[DFT-r2SCAN] GaAs, Si-on-As substitution neighboring a Ga vacancy defect (Si_As–Vac_Ga), spin state with total moment 0 μB for defect charge 0 and 1 μB for defect charge -1 (remark: it has rearranged away from the named sites; the same atoms are lower as another defect; one charge is never the lowest (negative U); from an extrapolated curve; such values missed their lab check): ΔE_rel at q = 0, initial geometry q = -1 = 0.36 eV
[DD-r²SCAN] monoclinic HfO2 [P21/c], Ta on Hf's site next to interstitial H, net spin 1 μB at charge -1 and 2 μB at charge -2, in a metastable form at charge -1 (remark: the pair isn't bound at some charges; such values missed their lab check): ΔE_rel at q = -1, initial geometry q = -2 = 0.94 eV, dimensionless Huang–Rhys coupling constant S for the defect relaxing in charge state -1 from its charge -2 geometry = 19, effective phonon energy at charge -1, -1/-2 configuration coordinate = 42 meV, ΔE_rel at q = -2, initial geometry q = -1 = 0.86 eV, dimensionless Huang–Rhys coupling constant S for the defect relaxing in charge state -2 from its charge -1 geometry = 18, effective phonon energy at charge -2, -1/-2 configuration coordinate = 39 meV
[HISS] low quartz (SiO2), P-on-Si substitution neighboring an interstitial H atom (P_Si–H_i), total spin moment of 1 μB in the -1 charge state and 0 μB in the -2 charge state, with a metastable structure in the -1 charge state (remark: one charge is never the lowest (negative U); the pair isn't bound at some charges; such values missed their lab check): ΔE_rel at q = -1, initial geometry q = -2 = 1.73 eV, dimensionless Huang–Rhys coupling constant S for the defect relaxing in charge state -1 from its charge -2 geometry = 54, effective phonon energy at charge -1, -1/-2 configuration coordinate = 27 meV, ΔE_rel at q = -2, initial geometry q = -1 = 1.95 eV, dimensionless Huang–Rhys coupling constant S for the defect relaxing in charge state -2 from its charge -1 geometry = 53, effective phonon energy at charge -2, -1/-2 configuration coordinate = 32 meV
[DFT-HSE06] α-Al2O3 [R-3c, no. 167], N-on-O substitution (N_O), spin state with total moment 1 μB for defect charge 0 and 0 μB for defect charge -1 (remark: such values missed their lab check): ΔE_rel at q = 0, initial geometry q = -1 = 1.47 eV, dimensionless Huang–Rhys coupling constant S for the defect relaxing in charge state 0 from its charge -1 geometry = 20, effective phonon energy at charge 0, 0/-1 configuration coordinate = 65 meV, ΔE_rel at q = -1, initial geometry q = 0 = 1.52 eV, dimensionless Huang–Rhys coupling constant S for the defect relaxing in charge state -1 from its charge 0 geometry = 20, effective phonon energy at charge -1, 0/-1 configuration coordinate = 68 meV
[DD-r²SCAN] ZnO, N-on-O substitution neighboring an interstitial H atom (N_O–H_i), total spin moment of 1 μB in the +1 charge state and 0 μB in the 0 charge state, with a metastable structure in the +1 charge state (remark: such values missed their lab check): ΔE_rel at q = 0, initial geometry q = +1 = 1.37 eV
[HISS] diamond (C), C self-interstitial (C_i), spin state with total moment 1 μB for defect charge +1 and 0 μB for defect charge 0 (remark: the spin is unsure; may be a broken-symmetry spin state; such values missed their lab check): ΔE_rel at q = +1, initial geometry q = 0 = 0.13 eV, dimensionless Huang–Rhys coupling constant S for the defect relaxing in charge state +1 from its charge 0 geometry = 1.6, effective phonon energy at charge +1, +1/0 configuration coordinate = 85 meV, ΔE_rel at q = 0, initial geometry q = +1 = 0.18 eV, dimensionless Huang–Rhys coupling constant S for the defect relaxing in charge state 0 from its charge +1 geometry = 2.4, effective phonon energy at charge 0, +1/0 configuration coordinate = 76 meV
[DD-r²SCAN] tetragonal SrTiO3 [I4/mcm], Cd on Ti's site, net spin 1 μB at charge +1 and 0 μB at charge 0, in a metastable form at charge 0 (remark: depends on the cell's size; may include a distortion of the host itself; from an extrapolated curve; such values missed their lab check): ΔE_rel at q = +1, initial geometry q = 0 = 1.32 eV, dimensionless Huang–Rhys coupling constant S for the defect relaxing in charge state +1 from its charge 0 geometry = 36
[DFT-HSE06] CuAu-I ordered InGaAs2 [P-4m2, no. 115], Ta-on-Ga substitution (Ta_Ga), spin state with total moment 0 μB for defect charge +2 and 1 μB for defect charge +1 (remark: such values missed their lab check): ΔE_rel at q = +2, initial geometry q = +1 = 0.13 eV, dimensionless Huang–Rhys coupling constant S for the defect relaxing in charge state +2 from its charge +1 geometry = 6.0, effective phonon energy at charge +2, +2/+1 configuration coordinate = 20 meV, ΔE_rel at q = +1, initial geometry q = +2 = 0.13 eV, dimensionless Huang–Rhys coupling constant S for the defect relaxing in charge state +1 from its charge +2 geometry = 5.8, effective phonon energy at charge +1, +2/+1 configuration coordinate = 21 meV